DFT results

Crystal & Space group & Case & Functional & Remark & Result \\
\hline
1T-TaSe2 & P-3m1 & -0.8% uniaxial strain along [11-20] & HSE06+D3(BJ) & - & lowest optical phonon at the zone centre (negative if imaginary) 165.6 cm⁻¹ \\
CH$_2$ClF & P2$_1$ & - & r2SCAN+D3(BJ) & - & lowest optical phonon at the zone centre (negative if imaginary) 56.88 cm⁻¹ \\
BaSe$_2$S & Cc & - & PET-MAD-S 1.6+D3(BJ) (machine-learned potential) & doubtful: it relaxed to a cell whose proportions differ from the given one's by over 8% & lowest optical phonon at the zone centre (negative if imaginary) 31.71 cm⁻¹ \\
CrB-type YGe & Cmcm & under uniaxial strain of -3.6% in the [100] direction & AM05 & - & lowest optical phonon at the zone centre (negative if imaginary) 110.5 cm⁻¹ \\
TiZr$_3$O$_8$ & P$\bar{4}$3m & - & MACE-MPA-0 (machine-learned potential) & - & lowest optical phonon at the zone centre (negative if imaginary) 112.5 cm⁻¹ \\
SrFeCoSi2 & I-4m2 & +1.5% biaxial strain in the (001) plane & PET-OMat-S (machine-learned potential) & - & lowest optical phonon at the zone centre (negative if imaginary) 142.9 cm⁻¹ \\
InScCs$_2$Br$_6$ & R$\bar{3}$ & - & r2SCAN & - & lowest optical phonon at the zone centre (negative if imaginary) 14.68 cm⁻¹; mean electronic relative permittivity 3.634; long-wavelength refractive index (mean over directions) 1.906 \\
IrCoGe$_2$ & Pmn2$_1$ & under uniaxial strain of +2% in the [010] direction & HSE06 & doubtful: it relaxed to a cell whose proportions differ from the given one's by over 8% & lowest optical phonon at the zone centre (negative if imaginary) 85.41 cm⁻¹ \\